| Compound | Space group | Case | Method | Surface formation energy [J/m^2] |
|---|---|---|---|---|
| SnInCo2 | No. 225 | (210)-oriented surface | r²SCAN | 0.84 |